Ru2Zr3Sc2 (C2/m)
functional: DFT-r2SCAN
elastic constant (C44): 47.6 GPa
elastic constant (C55): 35.3 GPa
elastic constant (C66): 49.4 GPa
elastic constant (C15): -8.3 GPa
elastic constant (C25): 3.3 GPa
elastic constant (C35): 4.3 GPa

Cu7Pd3 (C2/m)
functional: DFT-r2SCAN
elastic constant (C11): 263 GPa
elastic constant (C12): 143 GPa
elastic constant (C13): 104 GPa
elastic constant (C22): 216 GPa
elastic constant (C23): 151 GPa
elastic constant (C33): 255 GPa

MoZr2Ba3O9 (C2/m)
functional: r2SCAN+U
elastic constant (C46): 22.4 GPa

Zn2CuBa (Cmcm)
functional: DFT-r2SCAN
elastic constant (C44): 12.3 GPa
elastic constant (C55): 37.9 GPa
elastic constant (C66): 9.2 GPa

Bi2(SO4)(TeO3)2 (C2/c)
functional: DFT-r2SCAN
elastic constant (C11): 73.2 GPa
elastic constant (C12): 21.9 GPa
elastic constant (C13): 34.5 GPa
elastic constant (C22): 54.4 GPa
elastic constant (C23): 14.6 GPa
elastic constant (C33): 111 GPa

CuMgO2 (I41/amd)
functional: DFT-r2SCAN
elastic constant (C11): 399 GPa
elastic constant (C12): 111 GPa
elastic constant (C13): 88.8 GPa
elastic constant (C33): 160 GPa
elastic constant (C44): 68.2 GPa
elastic constant (C66): 107 GPa

Zn11CuLa (C2/m)
functional: DFT-r2SCAN
elastic constant (C11): 144 GPa
elastic constant (C12): 60.1 GPa
elastic constant (C13): 59.2 GPa
elastic constant (C22): 164 GPa
elastic constant (C23): 59.5 GPa
elastic constant (C33): 159 GPa

Ga2Zn9La3 (Immm)
functional: DFT-r2SCAN
elastic constant (C44): 39.3 GPa
elastic constant (C55): 31.9 GPa
elastic constant (C66): 42.1 GPa

SnNa2Se3 (P2_1/c)
functional: r2SCAN+rVV10
elastic constant (C44): 10.2 GPa
elastic constant (C55): 11.6 GPa
elastic constant (C66): 5.1 GPa
elastic constant (C15): 2.4 GPa
elastic constant (C25): -0.2 GPa
elastic constant (C35): -3.4 GPa

Zr4Ni2S (C2/m)
functional: DFT-r2SCAN
elastic constant (C44): 40.3 GPa
elastic constant (C55): 61.7 GPa
elastic constant (C66): 76.5 GPa
elastic constant (C15): -3.2 GPa
elastic constant (C25): 11.7 GPa
elastic constant (C35): 0.7 GPa

AlZnAg2Mg (P3m1)
functional: DFT-r2SCAN
elastic constant (C11): 126 GPa
elastic constant (C12): 49.8 GPa
elastic constant (C13): 45.4 GPa
elastic constant (C33): 195 GPa
elastic constant (C44): 20.9 GPa
elastic constant (C14): -3.2 GPa

rock-salt MnN (Fm-3m)
functional: DFT-r2SCAN
elastic constant (C11): 360 GPa
elastic constant (C12): 126 GPa
elastic constant (C44): 140 GPa